Simulation summary

[r2SCAN] RaAmF5 (space group C2/c): sizes of spin moments (with spin-orbit coupling, Am) = 5.29 μB